Compound  Space group  System  Functional  Result
Bi1 Br3  P2$_1$/c  -0.5% uniaxial strain along [010]  rev-vdW-DF2  d$_{max}$ from Bi to its first coordination shell 2.897 Å; strain averaged over the two transverse directions 0.146 %
O12 Re1 U3  Im-3m  +1.5% biaxial strain in the (110) plane  DFT (PBEsol)  crystal density 6.723 g/cm^3; mean distance to the closest neighbouring atom 1.968 Å; shortest Re–neighbor distance in the first coordination shell 1.863 Å; d$_{max}$ from Re to its first coordination shell 1.921 Å; strain along the (110) plane normal -1.537 %
Mg1 O5 V2  Cmcm  -  PET-OMat-S (machine-learned potential)  mean atomic volume 13.3 Å³/atom
Be2 Cd3 Se4 Te1  R3m  -  DFT (r2SCAN)  Debye temperature derived from elastic moduli 212.6 K